Computed values

With PBEsol (partly with r²SCAN force constants) + T-matrix and Boltzmann transport, we obtain for substitutional Ag on the In site in rhombohedral Ga1 In1 O4 Zn1 (space group #160) (ordered supercell, q = 0, 2 unpaired spins, defect density 1e20 cm⁻³) (remark: the same calculation in r2SCAN missed its lab check; leaves out scattering by the defect's spin or reorientation; the change in the bonds probably reaches beyond the atoms calculated; the real, disordered material conducts heat much less well) a defect contribution to the mean phonon scattering rate at 0.5 THz of 0.0097 ns⁻¹, a defect contribution to the mean phonon scattering rate at 1 THz of 0.16 ns⁻¹, a defect contribution to the mean phonon scattering rate at 1.5 THz of 0.89 ns⁻¹, a defect contribution to the mean phonon scattering rate at 2 THz of 2.6 ns⁻¹, a defect contribution to the mean phonon scattering rate at 3 THz of 39 ns⁻¹ and a defect contribution to the mean phonon scattering rate at 4 THz of 19 ns⁻¹.
With r²SCAN + T-matrix and Boltzmann transport, we obtain for substitutional Mo on the Si site in 4H-SiC (space group #186) (4H phase, 1×10²⁰ defects/cm³ on Si k sites, +1 charge state, spin moment 1 μ$_{B}$ each, excluding scattering by free carriers) (remark: this method missed its lab check on dopants that give free carriers; the defect's scattering is probably a little low; leaves out scattering by the defect's spin or reorientation; rough, as its electronic state depends on the k-points) a defect contribution to the mean phonon scattering rate at 2 THz of 0.93 ns⁻¹, a defect contribution to the mean phonon scattering rate at 3 THz of 10 ns⁻¹, a defect contribution to the mean phonon scattering rate at 4 THz of 270 ns⁻¹, a defect contribution to the mean phonon scattering rate at 6 THz of 200 ns⁻¹, a defect contribution to the mean phonon scattering rate at 8 THz of 110 ns⁻¹ and a defect contribution to the mean phonon scattering rate at 12 THz of 84 ns⁻¹.